| Crystal | Space group | System | Theory | Result |
|---|---|---|---|---|
| ZrSnO<sub>4</sub> | P-42<sub>1</sub>m, tetragonal | - | r2SCAN50 | calculated E<sub>g</sub> 8.05 eV |
| BaAg<sub>2</sub>TiSSe<sub>3</sub> | Cm, monoclinic | - | r2SCAN | formation energy -1.16 eV per atom |
| In7N2PAs4 | Imm2 | at 1.5 GPa | HSE06 | calculated E<sub>g</sub> 0.00 eV |
| C<sub>10</sub>H<sub>6</sub>N<sub>2</sub>Se<sub>2</sub> | P-1, triclinic | - | r2SCANh | calculated direct gap E<sub>g</sub>,dir 0.824 eV |
| BaMg<sub>2</sub>P<sub>2</sub>O<sub>8</sub> | P-3, trigonal | - | HSE06 | formation energy -2.91 eV per atom |
| MnBAsO | Pmc2<sub>1</sub>, orthorhombic | - | PBEsol | largest atomic spin magnetic moment 3.411 μB |
| NaTbO2 | R-3m | - | SCAN0 | largest atomic spin magnetic moment 5.900 μB |
| Nb2IrCo | R-3m | - | PBEsol+DMFT | calculated E<sub>g</sub> 0.00 eV |